Computed values

[DFT-r2SCAN] trigonal RaMn2N2 (P-3m1): formation energy from the elements = -0.44 eV per atom
[DFT-PBEsol] tetragonal NiPd2Au (P4/mmm): formation energy from the elements = 0.02 eV per atom
[r²SCAN+rVV10] monoclinic BeGe2P2 (C2): formation energy from the elements = -0.25 eV per atom
[DFT-r2SCAN] monoclinic Ca2Gd2O5 (C2/m): formation energy from the elements = -3.44 eV per atom
[r²SCAN+rVV10] Zr(CO3)2 (P-1): formation energy from the elements = -2.15 eV per atom
[DFT-r2SCAN] monoclinic Ba5CuC2O2 (C2/m): formation energy from the elements = -1.09 eV per atom
[DFT-r2SCAN] tetragonal Na4CdOF4 (P4/mmm): formation energy from the elements = -2.58 eV per atom
[r²SCAN+rVV10] triclinic Ag2S (P1), non-spin-polarized: formation energy from the elements = -0.07 eV per atom; vs lab value: Ag2S (α): formation enthalpy -32.6 kJ/mol (298.15 K)
[DFT-r2SCAN] monoclinic MnAlSi2 (C2/m): formation energy from the elements = -0.10 eV per atom
[r²SCAN+rVV10] orthorhombic HfRu2Te6 (Pnnm): formation energy from the elements = -0.39 eV per atom
[DFT-r2SCAN] cubic ZrNi2 (Fd-3m): formation energy from the elements = -0.39 eV per atom
[DFT-r2SCAN] tetragonal EuCo2C2 (I4/mmm): formation energy from the elements = -0.08 eV per atom
[r²SCAN+U] orthorhombic CuFeTaO4F2 (Pna2_1): formation energy from the elements = -2.33 eV per atom
[r²SCAN+rVV10] rhombohedral C69N4 (R3): formation energy from the elements = 0.05 eV per atom
[r²SCAN+rVV10] orthorhombic SiO2 (Cmc2_1): formation energy from the elements = -3.02 eV per atom; vs lab value: SiO2 (α-quartz, P3121): formation enthalpy -911 kJ/mol (298 K)
[DFT-r2SCAN] orthorhombic Ag3AlGe2 (Imma): formation energy from the elements = 0.01 eV per atom